[r2SCAN+rVV10] clean (2 × 1) Si(001) surface, gain peak (mostly the scissor of BH2 bonded to C and Si) in the infrared difference spectrum (after less before, reacting groups only, field normal to the surface, 20 cm-1 line width) of the step BH3(g) → BH2* + H* (at the two atoms of one dimer (bare Si and bare C)), computational cell 2.4 nm² in area (remark: not checked against measurements; the product may have lower forms): IR intensity gain per cell, expressed as a single line of equal peak height = 9.6 km/mol